DFT results

formula	space group	functional	remark	maximum zone-center phonon frequency (no LO-TO splitting) [cm⁻¹]
Ir3Si2	P-3m1	PET-OMat-S (machine-learned potential)	without LO-TO splitting	381
Sc2BiTe	R-3m	PET-MAD-S 1.6 (machine-learned potential)	without LO-TO splitting	190
Ti₆TaCo₅	Immm, orthorhombic	GGA-PBEsol	without LO-TO splitting	303
Fe3Co2Ni3	P4mm	r²SCAN	without LO-TO splitting	313
MgLa2ZrO6	P21/c	GGA-PBEsol	without LO-TO splitting	668
HfSn₃S₄Se₄	Cm, monoclinic	MACE-MPA-0+D3(BJ) (machine-learned potential)	without LO-TO splitting	300
Ag2SnS2Te	Cmc21	SevenNet-0 (machine-learned potential)	without LO-TO splitting	302
Ag₂ZnSiO₄	I-4, tetragonal	GGA-PBEsol	without LO-TO splitting	864
NbNiGe	I4/mmm, tetragonal	PET-OMat-S (machine-learned potential)	without LO-TO splitting	292
MgCoGa2	P21/c	SevenNet-l3i5 (machine-learned potential)	without LO-TO splitting	258
HfAgGe2	P4/nmm	GGA-PBEsol	without LO-TO splitting	213
TiAg₂	P6/mmm, hexagonal	EAM (force field)	without LO-TO splitting	178
Ba₂SbSnP	P2₁/m, monoclinic	GGA-PBEsol	doubtful: it relaxed to a cell whose proportions differ from the given one's by over 8%; without LO-TO splitting	311
InGaSe3	Cc	PET-OMAD-S (machine-learned potential)	without LO-TO splitting	265
In₂AuCoSb₂	R-3m, rhombohedral	PET-OMat-S (machine-learned potential)	without LO-TO splitting	203
Ta5WMo4	P4/mmm	GGA-PBEsol	without LO-TO splitting	244